Calculated properties

According to DFT-PBEsol, Nb3O8V [Pmmm] has a net magnetization of 0.19 Bohr magnetons per atom. At the hybrid DFT (HSE06) level, ordered In0.5Al0.5Sb [R3m] (biaxially strained by +2% in the (0001) plane, cell otherwise fixed) shows a calculated minimum direct band gap of 0.737 eV.